crystal  space group  system  theory  remark  ordinary RH at 295 K (H ∥ a, low-field limit, negative if electron-like) [×10⁻¹⁰ m³/C]  low-field ordinary Hall coefficient RH at 295 K for B ∥ c [×10⁻¹⁰ m³/C]  ordinary Hall coefficient R0 in the weak-field limit at 295 K, averaged over directions (negative for electron-like carriers) [×10⁻¹⁰ m³/C]
tetragonal Pd₅InP  P4/mmm  r2SCAN-optimized geometry  LAK + Boltzmann transport with a constant relaxation time  the same calculation in r2SCAN missed its lab check on Hall coefficients for a constant mean free path; a component's sign depends on the scattering that is assumed  2.11  3.82  2.68